DFT results

compound & symmetry & method & energy relative to the composition-weighted average of In2GaAs3 and Al2GaAs3 in their Imm2 forms [meV/atom] \\
\hline
AlAs6Ga2In3 & P1, triclinic & PBE & 5.766 \\